DFT results

F-modified H-Si(110) (originally one H on each top Si, 9.6 F/nm² in place of H), recoil ejection of SiF from the surface, 8.71 eV center-of-mass recoil of SiF along the outward normal, with its Si atom 1.34 Å below the highest atom and 3 Si-Si bonds to the substrate, cell area 1.25 nm², T = 0 K, one trajectory by r²SCAN molecular dynamics => ΔPE at 109.71 fs 7.10 eV, ΔPE at 142.41 fs 6.90 eV
initially bare amorphous HfO2, then modified (O replaced by 2 F: 5.0 per nm²), recoil ejection of HfF5 from the surface, kick along the outward normal to the group HfF5 as a whole with ligands that it shared with its neighbours, which has 1 Hf-F and 4 F-Hf bonds to the surface and whose Hf lies 1.87 Å below the highest atom, 1.19 nm² cell at 0 K, one trajectory after a recoil of 13.05 eV by r²SCAN molecular dynamics (remark: a learned potential made the glass) => ΔPE at 158.9 fs 6.83 eV, ΔPE at 187.05 fs 7.21 eV, ΔPE at 214.05 fs 7.13 eV